Calculated properties

| Formula | Symmetry | System | Theory | Remark | Calculated widest gap near the Fermi level [eV] | Calculated gap between filled and empty levels [eV] |
|---|---|---|---|---|---|---|
| ordered PbS0.125Se0.875 | Pmmm | - | DFT-HSE06 | - | 0.773 | 0.773 |
| Ag2Cu2TiS4 (silver copper titanium sulfide) | I-42m | Sc at the Ti position (Sc_Ti), 1 in 4 | DFT-HSE06 | doubtful: a missing or small moment may come from starting with too little spin, or none | 2.496 | 0.000 |
| Ca2PdH4 (calcium palladium hydride) | I4/mmm | neutral Pd vacancy (V_Pd), 35-atom cell | mBJ | - | 1.336 | 1.336 |
| InAl2P3 (indium aluminum phosphide) | P3m1 | neutral P vacancy (V_P) (site 4 of 6), 48-atom cell | DFT-HSE06 | - | 0.330 | 0.000 |